Computed values

## SrAgInF6 (space group No. 102)
r2SCAN meta-GGA results
average Bader charge of Ag: 0.80 e
average Bader charge of Sr: 1.74 e
average Bader charge of In: 2.20 e
average Bader charge of F: -0.79 e

## CaMnRhGe2 (space group No. 119)
r2SCAN meta-GGA results
EFG Vzz (Ca): -1.01 ×10²¹ V/m²
η of the EFG at Ca: 0.40
modulus of the calcium nuclear quadrupole coupling e²Qq/h: 1.00 MHz
highest-frequency Ca NQR line: 0.211 MHz
EFG Vzz (Mn): -1.32 ×10²¹ V/m²
η of the EFG at Mn: 0.87

## Pd2AuIn (space group No. 225)
r2SCAN meta-GGA results
In 5p orbital occupancy per atom: 2.1
indium 5p band centre (filled states only, Fermi level at zero): -3.77 eV

## SrGdAuSe3 (space group No. 63)
r²SCAN+rVV10 shifted to the HSE06 gap results
a-axis refractive index at 589 nm: 3.14
refractive index for 589 nm light polarised parallel to the b-axis: 3.04
nc(589 nm): 3.13